Simulation summary

trigonal LN, substitutional As on the Nb site (AsNb), site fraction 1/8
functional: PET-OMat-S (machine-learned potential)
substitution energy E_sub: 5.57 eV